| compound | space group | method | minimum optical phonon frequency ω_min at the Γ point (imaginary modes negative) [cm⁻¹] |
|---|---|---|---|
| W3NbC4 | P-6m2 | PET-OMat-S (machine-learned potential) | 102.8 |
| zirconium digermanide (ZrGe2) | Cmcm | DFT (PBEsol) | 103.1 |